DFT results

Calculations on RbAgHgSe2 (space group C2/m) with r²SCAN yield a shortest distance between two atoms of 2.571 Å.

Calculations on Ta5Mo(110) (space group P4/mmm) (4.6 Å thick film) with HISS (remark: doubtful: it includes the strain energy of another functional's geometry) yield a surface energy of 2.91 J/m2.

Calculations on Sn3SiO8 (space group P3) with r²SCAN yield a calculated band gap of 2.98 eV.

With HSE, we obtain for Sc3PTe (space group P21/m) a calculated band gap of 0.00 eV.